Simulation summary

(3-aminopropyl)triethoxysilane adsorbed on α-cristobalite SiO2(101) with 2.4 OSiMe3 and 2.4 OH per nm², coverage 0.61 per nm², intact / HSE06-D3//r²SCAN+rVV10 (remark: not checked against measurements; one of several forms of this termination) / adsorption energy (negative if bound) -1.44 eV
PH3 adsorbed on amorphous Al2O3 (F: 7.2 nm⁻²), coverage 0.90 per nm², intact / ωB97M-V//r²SCAN+rVV10 (remark: not checked against measurements; one small patch, and a learned potential made the glass; the surface is metastable, as it has a lower form) / adsorption energy (negative if bound) -0.82 eV